{"formula": "Cs₂WO₄ (cesium tungstate)", "sg": "Pnma", "xc": "r²SCAN", "ρ_calc [g/cm^3]": 5.19, "formation energy with respect to competing phases [meV atom⁻¹]": -139, "E_coh per atom [eV/atom]": 5.33}
{"formula": "BaPaO2N", "sg": "P4/mbm", "xc": "r²SCAN", "total magnetic moment per atom [μB per atom]": 0.00}